DFT results

Pt₇Cu (space group No. 225), (001) biaxial strain, ε = +2% by HSE06 → DOS within ~0.2 eV of EF 0.662 states/eV per atom
NiCo₃Ge₃Si (space group No. 146), (101̄0) biaxial strain, ε = -1.6% by HSE12s → DOS within ~0.2 eV of EF 0.257 states/eV per atom, strain energy Es 6.670 meV atom⁻¹, ⟨σ∥⟩ (tension positive) -6.011 GPa